First-principles data

| formula | space group | system | functional | remark | result |
|---|---|---|---|---|---|
| Si | - | substitutional Sb atom paired with N in an interstitial position, N↑ − N↓ equivalent to 1 μB at q = +1 and 0 μB at q = 0 | DD-r2SCAN + one-dimensional multiphonon theory with HSE06 coupling | such values missed their lab check badly, and real capture can be far faster | direct nonradiative multiphonon hole capture cross section at room temperature, initial charge state 0 1.5e-15 cm² |
| monoclinic HfO2 | P21/c | As incorporated on the O sublattice, at the O site with 3 Hf neighbors (average distance 2.08 Å), spin moment 1 μB in the 0 charge state and 0 μB in the -1 charge state | r2SCAN + one-dimensional multiphonon theory with HSE06 coupling | one charge is never the lowest (negative U); such values missed their lab check badly, and real capture can be far faster | electron capture cross-section σ_n at room temperature via direct multiphonon emission, defect charge q = 0 before capture 8.1e-18 cm² |
| InGaZnO4 | P2/m | Li on Zn's site next to a vacancy of In, with its cations ordered, on the In site with 6 O neighbours at a mean 2.19 Å, net spin 2 μB at charge 0 and 1 μB at charge -1 | r2SCAN + one-dimensional multiphonon theory with HSE06 coupling | the same atoms are lower as another defect; such values missed their lab check badly, and real capture can be far faster | electron capture cross-section σ_n at room temperature via direct multiphonon emission, defect charge q = 0 before capture 1e-18 cm² |
| β-Si3N4 | P63/m | vanadium incorporated on the Si sublattice, N↑ − N↓ equivalent to 0 μB at q = +1 and 1 μB at q = 0 | HISS + one-dimensional multiphonon theory with HSE06 coupling | depends on where the coupling is taken; such values missed their lab check badly, and real capture can be far faster | direct nonradiative multiphonon hole capture cross section at room temperature, initial charge state 0 4.7e-19 cm² |